{"formula": "Cs2PoCl2Br4", "sg": "I4/mmm", "case": "(101) surface, 18.8 Å film", "xc": "PBEsol", "γ_surf [J/m²]": 0.06}
{"formula": "Ge2SbTe4", "sg": "C2/m, No. 12", "case": "(110) surface plane, slab thickness = 7.8 Å", "xc": "HSE06", "remark": "doubtful: it includes the strain energy of another functional's geometry", "γ_surf [J/m²]": 0.17}
{"formula": "MoWTa3", "sg": "C2/m, No. 12", "case": "(110) surface plane, slab thickness = 8.6 Å", "xc": "BEEF-vdW", "remark": "doubtful: it includes the strain energy of another functional's geometry", "γ_surf [J/m²]": 3.15}
{"formula": "MoCo2", "sg": "P63/mmc", "case": "(10-10) surface, 12.0 Å film", "xc": "PBEsol", "γ_surf [J/m²]": 3.13}
{"formula": "V2Ta", "sg": "P63/mmc, No. 194", "case": "(10-10) surface plane, slab thickness = 4.4 Å", "xc": "MACE-MPA-0 (machine-learned potential)", "γ_surf [J/m²]": 2.54}
{"formula": "Zn5Ir6Ge", "sg": "Cmmm, No. 65", "case": "(010) surface plane, slab thickness = 6.4 Å", "xc": "HSEsol", "remark": "doubtful: it includes the strain energy of another functional's geometry", "γ_surf [J/m²]": 2.24}
{"formula": "Y6GeTe3Se2", "sg": "C2/m", "case": "(010) surface, 6.2 Å film", "xc": "r2SCAN+SOC", "remark": "doubtful: it includes the strain energy of another functional's geometry", "γ_surf [J/m²]": 0.82}
{"formula": "rutile SnO2", "sg": "P42/mnm", "case": "(101) surface, 10.7 Å film", "xc": "PBEsol", "γ_surf [J/m²]": 1.56}
{"formula": "BaCoSi2", "sg": "Pmmn", "case": "(100) surface, 9.7 Å film", "xc": "LDA", "remark": "doubtful: it includes the strain energy of another functional's geometry", "γ_surf [J/m²]": 1.44}
{"formula": "HgCs2Br", "sg": "Cmcm, No. 63", "case": "(001) surface plane, slab thickness = 7.7 Å", "xc": "HSE06", "remark": "doubtful: it includes the strain energy of another functional's geometry", "γ_surf [J/m²]": 0.14}
{"formula": "Co3RhIr2", "sg": "P3m1, No. 156", "case": "(11-20) surface plane, slab thickness = 3.9 Å", "xc": "MACE-MPA-0 (machine-learned potential)", "γ_surf [J/m²]": 2.46}
{"formula": "SnPd2La2", "sg": "P4/mbm, No. 127", "case": "(100) surface plane, slab thickness = 7.8 Å", "xc": "r2SCAN+SOC", "γ_surf [J/m²]": 1.13}
{"formula": "L10 CoNi", "sg": "P4/mmm", "case": "(110) surface, 6.9 Å film", "xc": "TM", "remark": "doubtful: it includes the strain energy of another functional's geometry", "γ_surf [J/m²]": 3.05}
{"formula": "Ag8Y", "sg": "I4/mmm, No. 139", "case": "(110) surface plane, slab thickness = 6.2 Å", "xc": "r2SCAN+D3(BJ)", "remark": "doubtful: it includes the strain energy of another functional's geometry", "γ_surf [J/m²]": 1.23}
{"formula": "MgLa2Y", "sg": "C2/m", "case": "(100) surface, 13.1 Å film", "xc": "MACE-MPA-0 (machine-learned potential)", "γ_surf [J/m²]": 0.71}
{"formula": "HfTeH2", "sg": "R3m, No. 160", "case": "(11-20) surface plane, slab thickness = 10.6 Å", "xc": "LAK", "remark": "doubtful: it includes the strain energy of another functional's geometry", "γ_surf [J/m²]": 0.43}